DFT results

| Compound | Space group | Functional | Remark | Result |
|---|---|---|---|---|
| hexagonal Ir1 Se2 Zr6 | No. 189 | r2SCAN | - | spectral extent of optical hyperbolicity 0.00 eV; average imaginary part of the interband relative permittivity (800–2500 nm) 47 |
| ScPSe2S2 | P-1 | r2SCAN+rVV10 | - | density of states effective mass of holes 3.2 m0; effective density of states in the valence band at 300 K 1.4e+20 cm⁻³; VB1–VB2 splitting 0.14 eV |
| tetragonal Mg1 Rh6 Ru1 | No. 123 | r2SCAN | - | avg. Bader vol. (Mg) 4.9 Å3; avg. Bader vol. (Ru) 13.3 Å3; avg. Bader vol. (Rh) 15.5 Å3 |
| KPb2MnBr8 | P2/m | r2SCAN+U+rVV10 | - | volume 33.4 A^3/atom |
| orthorhombic Pt2 Ti3 Zn1 | No. 51 | r2SCAN | - | N(EF) with SOC 0.41 per eV per atom; cohesive energy including spin-orbit coupling 5.04 eV atom⁻¹ |
| monoclinic Ag1 O8 Pu1 S2 | No. 12 | r2SCAN | - | convex hull distance ΔE_hull 13 meV per atom; cohesion energy 4.70 eV atom⁻¹; ρ 5.26 g/cc; formation energy with SOC -1.786 eV atom⁻¹ |
| monoclinic Rb2 Sb2 Tl1 | No. 12 | r2SCAN+rVV10 | - | DOS-weighted average of E − EF over occupied Sb 5s states -8.83 eV; Sb 5p electron count per atom (filled states) 3.8; DOS-weighted average of E − EF over occupied Sb 5p states -1.94 eV |
| orthorhombic Ge3 O4 | No. 55 | r2SCAN | - | bandgap (r2SCAN, SOC not included) 1.88 eV |
| monoclinic Cl1 O4 Se1 Y1 | No. 12 | r2SCAN shifted to the HSE06 gap | - | refractive index in the long-wavelength limit 1.79; high-frequency dielectric constant 3.21; index of refraction n for 589 nm light 1.82; static electronic birefringence 0.117; refractive-index anisotropy at 589 nm 0.126; Abbe's number 44 |
| orthorhombic Nd1 Pd2 Si1 | No. 62 | r2SCAN | - | imaginary part of the interband dielectric function at 3 eV 12; imaginary part of the interband dielectric function at 5 eV 7.8 |
| Heusler Co2VGa | - | r2SCAN | - | Co 3d electron count per atom (filled states) 7.9; DOS-weighted average of E − EF over occupied Co 3d states -2.26 eV; V 3d electron count per atom (filled states) 3.9; DOS-weighted average of E − EF over occupied V 3d states -2.46 eV; Ga 4s electron count per atom (filled states) 1.2; DOS-weighted average of E − EF over occupied Ga 4s states -7.93 eV |
| hexagonal Ni5 Zr1 | No. 191 | r2SCAN | - | Zr 4d electron count per atom (filled states) 3.1; DOS-weighted average of E − EF over occupied Zr 4d states -2.88 eV; Ni 3d electron count per atom (filled states) 8.8; DOS-weighted average of E − EF over occupied Ni 3d states -2.21 eV |
| Ni3OF5 | P1 | r2SCAN+U | - | stiffness matrix element C44 44.8 GPa; stiffness matrix element C55 56.2 GPa; stiffness matrix element C66 76.6 GPa; stiffness matrix element C14 8.8 GPa; stiffness matrix element C15 -17.6 GPa; stiffness matrix element C16 10.2 GPa |
| rhombohedral Mg17 Sr2 | No. 166 | r2SCAN | - | ρλ along the worst axis 19.8 ×10⁻¹⁶ Ω m² |
| monoclinic C8H12Cl2CuN6 | No. 14 | r2SCAN+rVV10 | - | mean Bader effective charge QB of Cu 1.10 e; mean Bader effective charge QB of C 0.63 e; mean Bader effective charge QB of N -0.98 e; mean Bader effective charge QB of H 0.09 e; mean Bader effective charge QB of Cl -0.67 e |
| orthorhombic Rh1 Ru3 Y4 | No. 47 | r2SCAN | - | imaginary part of the interband dielectric function at 3 eV 9.3; imaginary part of the interband dielectric function at 5 eV 10 |
| monoclinic Er1 P2 Se6 Tl1 | No. 4 | r2SCAN+rVV10 | 4f levels left out | convex hull distance ΔE_hull 0.0 meV per atom; ρ 5.88 g/cc; formation energy with SOC -0.734 eV atom⁻¹ |
| orthorhombic Ga3 Pd5 Y2 | No. 36 | r2SCAN | - | avg. Bader vol. (Y) 14.7 Å3; avg. Bader vol. (Pd) 20.0 Å3; avg. Bader vol. (Ga) 14.8 Å3 |
| PdZr6N4 | Cmcm | r2SCAN | - | optical dielectric constant (real part, 633 nm) -6.1; imaginary dielectric function ε2(633 nm) 18 |
| monoclinic Am1 Hf1 K1 O6 Zr1 | No. 8 | r2SCAN | - | electron DOS effective mass 16 m0; NC (300 K) 1.6e+21 cm⁻³; spacing of the two lowest conduction bands in the spin channel of the CBM 2.21 eV; absolute energy difference between the majority- and minority-spin conduction band edges 2.23 eV; hole effective mass 11 m0; density of states effective mass of holes 9.8 m0 |
| KMo3Se3 | P63/m | r2SCAN | - | wavelength at the reflectance minimum 400 nm; R at the reflectance dip 39 % |
| C20H22CdN8O6 | P-1 | r2SCAN+rVV10 | - | stiffness matrix element C11 33.1 GPa; stiffness matrix element C12 11.6 GPa; stiffness matrix element C13 12.9 GPa; stiffness matrix element C22 19.9 GPa; stiffness matrix element C23 12.5 GPa; stiffness matrix element C33 16.4 GPa |
| V4ReRu | P4/mmm | r2SCAN | - | avg. Bader vol. (V) 10.7 Å3; avg. Bader vol. (Re) 19.1 Å3; avg. Bader vol. (Ru) 18.3 Å3 |
| monoclinic Cl6 Pu1 Rb1 Tl1 | No. 9 | r2SCAN+U | - | avg. Bader vol. (Rb) 29.0 Å3; avg. Bader vol. (Tl) 33.2 Å3; avg. Bader vol. (Pu) 17.9 Å3; avg. Bader vol. (Cl) 32.9 Å3 |
| Y2Pt3InAl4 | P-4m2 | r2SCAN | - | mean Bader effective charge QB of Y 1.77 e; mean Bader effective charge QB of Pt -3.18 e; mean Bader effective charge QB of In -0.62 e; mean Bader effective charge QB of Al 1.65 e |
| hexagonal Al3 Hf2 Mn1 | No. 194 | r2SCAN | - | D(EF) 0.46 per eV per atom |
| monoclinic Am1 B4 O12 Sc3 | No. 5 | r2SCAN | - | electron DOS effective mass 21 m0; NC (300 K) 2.4e+21 cm⁻³; spacing of the two lowest conduction bands in the spin channel of the CBM 2.86 eV; absolute energy difference between the majority- and minority-spin conduction band edges 2.56 eV; density of states effective mass of holes 19 m0; effective density of states in the valence band at 300 K 2.1e+21 cm⁻³ |
| trigonal Ag1 Br6 Li1 Tc1 | No. 163 | r2SCAN+rVV10 | - | nearest-neighbour bond length d(Tc–Br) 2.52 angstrom; nearest-neighbour bond length d(Li–Br) 2.66 angstrom; nearest-neighbour bond length d(Ag–Br) 2.83 angstrom |
| rhombohedral Nb1 Ni5 O24 P6 | No. 146 | r2SCAN+U shifted to the HSE06 gap | - | ordinary index no at 589 nm (E ⊥ c) 1.52; real part of the refractive index for E ∥ c at 589 nm 1.49 |
| tetragonal Ga2 Ni9 Sb1 | No. 123 | r2SCAN | - | Ni-3d N(EF) per eV per Ni atom 0.56; Ga-4s N(EF) per eV per Ga atom 0.034; Ga-4p N(EF) per eV per Ga atom 0.080; Sb-5s N(EF) per eV per Sb atom 0.007; Sb-5p N(EF) per eV per Sb atom 0.093 |
| monoclinic C4H3N3 | No. 7 | r2SCAN+rVV10 | - | electron effective mass along a direction 8° from [101] 3.1 m0; effective mass of electrons along the crystallographic b axis 4.4 m0; electron effective mass along a direction 25° from [10−1] 19 m0 |
| Y3RuPt2In2Sn | Amm2 | r2SCAN | - | magnetic moment 0.00 μ_B/atom |